Computed values

Compound; Space group; System; Functional; Remark; ¹⁷⁷Hf Fermi contact hyperfine interaction [MHz]; ¹⁷⁷Hf anisotropic hyperfine parameter b (A∥ = a + 2b) [MHz]
monoclinic HfO2; No. 14; O_i-Zr_Hf, charge +1, spin 1/2, about C1 symmetry, nucleus: Hf with 7 O at 2.05 to 2.26 Å, 3.22 Å from the atom with the most spin; DFT-HSE06; "this charge is never the stable one; the isotropic part lacks core polarization"; -5.48; 0.37